Simulation summary

r2SCAN meta-GGA run on ZrAu₃NaSe₂S₂ in Cmm2, on the lattice of NaAg3ZrSe2S2 finished: median energy of the optical transitions = 4.031 eV
r²SCAN+D3(BJ) run on SbNO₂F₆ in Cmmm finished: median energy of the optical transitions = 11.85 eV
MGGAC run on Ag2HfWO6 in R3 finished: median energy of the optical transitions = 6.977 eV
r2SCAN meta-GGA run on Cu₂SrO₄ in I4₁/a finished: median energy of the optical transitions = 2.870 eV
r²SCAN+D3(BJ) run on C₂N₂S in Cmce finished: median energy of the optical transitions = 7.743 eV
DFT (PBEsol) run on GaAlCs₂C₄O₁₂ in P1̄, +2% uniaxial strain along [100], other dimensions held finished: median energy of the optical transitions = 11.92 eV, energy relative to the unstrained cell = 2.067 meV/atom, uniaxial stress, positive in tension = 2.878 GPa
Hartree-Fock run on SnBa₃O₄ in Amm2 finished: median energy of the optical transitions = 15.05 eV
r2SCAN meta-GGA run on GaAlIn₂Se₄ in P1 finished: median energy of the optical transitions = 3.806 eV